Computed values

Compound & Symmetry & Case & Theory & Remark & Result \\
\hline
KNaAsH & P3m1 & - & PBEsol & doubtful & total (electronic + ionic) dielectric constant 13 \\
27R-SiC & - & +2% uniaxial strain along [0001], other dimensions held & PBEsol & - & energy difference ΔE with respect to the unstrained lattice 6.825 meV/atom; applied uniaxial stress (σ > 0 for tension) 10.42 GPa \\
Ga$_{3}$AlN$_{3}$As & P3m1 & - & MACE-MPA-0 (machine-learned potential) & - & heat of formation -0.5 eV/atom \\
FrGe$_{2}$F$_{5}$ & I4/mmm & - & PBEsol & - & heat of formation -2.1 eV/atom \\